Simulation summary

Formula  Symmetry  Case  lab value  Theory  Calculated energy band gap [eV]
CoAl  No. 166  C2/m configuration  CoAl (Pm-3m): band gap = 0 eV (metallic, no gap)  revTPSS  0.0
TaTiC2  No. 123  15 GPa  -  DFT (r2SCAN)  0.0
ZnGa2S4  P-42m  -  -  HSE06@PBE  3.2
KLaTi2O6  No. 123  biaxially strained by -2.4% in the (001) plane  -  hybrid DFT (HSE06)  3.5